| crystal | symmetry | functional | result |
|---|---|---|---|
| Sn2GeSi | P3m1 | PET-MAD-S 1.6 (machine-learned potential) | shear modulus (Hill average) 28.97 GPa; Young's modulus (Hill average) 73.78 GPa; elastic constant C11 96.67 GPa; elastic constant C12 39.14 GPa; elastic constant C13 25.69 GPa; elastic constant C33 113.5 GPa |
| lithium aluminum sulfide LiAl5S8 | F-43m, no. 216 | PET-OMat-S+D3(BJ) (machine-learned potential) | shear modulus (Hill average) 43.70 GPa; Young's modulus (Hill average) 111.7 GPa; elastic constant C11 114.7 GPa; elastic constant C12 68.77 GPa; elastic constant C44 67.16 GPa; Poisson's ratio (Hill average) 0.279 |